Crystal	System	Theory	Remark	Result
surface-hydroxylated m-ZrO2(-111) (4.5 OH_br/nm²)	Zr atom (in C4H13N2OZr; bonded to 2 N and O, and to 2 O of the surface) of the adsorbed product of the step O-Zr(NMe2)3* + H2O → O-Zr(NMe2)2(OH)* + HNMe2 (earlier: Zr(NMe2)4 binds at O-H and loses NMe2 as HNMe2), coverage 0.75 per nm²	PBEsol ΔSCF on r2SCAN+rVV10 geometries	not checked against measurements; the product may have lower forms; less sure for a transition metal in a compound	core-level Zr 3d5/2 binding-energy shift (relative to Zr bonded to 4 N in gaseous Zr(NMe2)4) 0.36 eV
hydroxylated α-Al2O3(0001) termination with 15.3 μ-OH/nm²	Zr atom (in C4H12N2Zr; bonded to 2 N, and to 3 O of the surface) of the adsorbed product of the step O-H* + O-Zr(NMe2)3* → (O)2Zr(NMe2)2* + HNMe2 (earlier: Zr(NMe2)4 binds at O-H and loses NMe2 as HNMe2), coverage 0.73 per nm²	HSE06 ΔSCF on r2SCAN+rVV10 geometries	not checked against measurements; the product may have lower forms; less sure for a transition metal in a compound	core-level Zr 3d5/2 binding-energy shift (relative to Zr bonded to 4 N in gaseous Zr(NMe2)4) -0.30 eV
bare amorphous InGaZnO4 substrate	Zr atom (in C9H17N2Zr; bonded to 2 N and 5 C, and to O of the surface) of reacted ZrCp(NMe2)3 (split into C9H17N2Zr (on O and Zn) and C2H6N (on Ga)), coverage 0.86 per nm²	PBEsol ΔSCF on r2SCAN+rVV10 geometries	not checked against measurements; one small patch, and a learned potential made the glass; other products may be lower; less sure, as electrons probably drifted into a level that the hole pulls down; less sure for a transition metal in a compound	core-level Zr 3d5/2 binding-energy shift (relative to Zr bonded to 3 N and 5 C in gaseous ZrCp(NMe2)3) 1.91 eV
clean MgO(100) surface	Zr atom (bonded to 4 N, and to O of the surface) of intact adsorbed Zr(NEtMe)4, coverage 0.71 per nm²	HSE06 ΔSCF on r2SCAN+rVV10 geometries	not checked against measurements; less sure for a transition metal in a compound	core-level Zr 3d5/2 binding-energy shift (relative to Zr bonded to 4 N in gaseous Zr(NEtMe)4) 0.02 eV